## tetragonal Sr2Ti2O5 (space group P4/mmm, tetragonal)
r²SCAN+U results
average volume per atom: 13.1 Å³/atom

## Pb0.486Ca0.514Te (space group Fm-3m, cubic), configurationally random alloy
r²SCAN+rVV10 results
average volume per atom: 33.2 Å³/atom